Computed values

CsRbCaMgSb2 (Pmm2), 1 + 1 superlattice
functional: DFT-r2SCAN
mean distance from Cs to its 9 nearest neighbours: 4.020 Å